bare C54-TiSi2(001), intact adsorbed hexafluorobutadiene, coverage 0.64 per nm²; r2SCAN on r2SCAN+rVV10 geometries (remark: the thin slab distorts; the surface is metastable, as it has a lower form; at best metastable, as a reacted form is lower); work function with the adsorbate: 3.97 eV
clean Rh(111), intact adsorbed hexafluorobutadiene, areal coverage of 1.01 per square nanometer; r2SCAN on r2SCAN+rVV10 geometries; work function with the adsorbate: 6.06 eV
clean Cu(111), intact adsorbed H2O2, areal coverage of 1.14 per square nanometer; r2SCAN on r2SCAN+rVV10 geometries (remark: at best metastable, as a reacted form is lower); work function with the adsorbate: 4.89 eV
clean (100)-oriented TiN surface, intact adsorbed WF6, areal coverage of 0.86 per square nanometer; r2SCAN on r2SCAN+rVV10 geometries; work function with the adsorbate: 4.81 eV
clean Pt(111), adsorbed product of the step Ru(dmbd)(CO)3 → Ru(dmbd)(CO)2* + CO* (dmbd = 2,3-dimethylbutadiene), areal coverage of 0.94 per square nanometer; r2SCAN on r2SCAN+rVV10 geometries (remark: the program warned about the relaxation's electronic state; the product may have lower forms); work function with the adsorbate: 4.83 eV
(2×2)-O_hcp/Ru(0001) at θ_O = 0.25, adsorbed product of the step RuCp2 → C10H9Ru* + H* (RuCp2 dissociates at a C-H bond of a ring), areal coverage of 0.99 per square nanometer; r2SCAN on r2SCAN+rVV10 geometries (remark: the product may have lower forms); work function with the adsorbate: 3.98 eV
clean (110)-oriented NiAl surface, reacted CF2 (split into CF (on Al and Ni) and F (on Al)), areal coverage of 1.08 per square nanometer; r2SCAN on r2SCAN+rVV10 geometries (remark: other products may be lower); work function with the adsorbate: 5.08 eV
bare Mo(110), reacted H2 (split into 2 × H (on Mo)), coverage 0.89 per nm²; r2SCAN on r2SCAN+rVV10 geometries (remark: other products may be lower); work function with the adsorbate: 4.60 eV
clean (110)-oriented RuAl surface, reacted N2O (split into N2 (on Ru) and O (on Al and Ru)), areal coverage of 1.00 per square nanometer; r2SCAN on r2SCAN+rVV10 geometries (remark: other products may be lower); work function with the adsorbate: 5.03 eV
bare CoSi2(111), ending in a Si-Co-Si trilayer, reacted AlMe3 (split into CH3Al (on Co and Si) and 2 × CH3 (on Si)), coverage 0.91 per nm²; r2SCAN on r2SCAN+rVV10 geometries (remark: other products may be lower); work function with the adsorbate: 4.73 eV
bare (010) surface of NiSi (space group Pnma, b < a and b < c), intact adsorbed Pt(MeCp)Me3, areal coverage of 0.89 per square nanometer; r2SCAN on r2SCAN+rVV10 geometries (remark: the thin slab distorts; the surface is metastable, as it has a lower form; partly dissociated, with a bond stretched by over 18%; at best metastable, as a reacted form is lower); work function with the adsorbate: 4.09 eV
clean Ir(111), reacted ZnMe2 (split into CH3Zn (on Ir) and CH3 (on Ir)), areal coverage of 0.98 per square nanometer; r2SCAN on r2SCAN+rVV10 geometries (remark: other products may be lower); work function with the adsorbate: 5.35 eV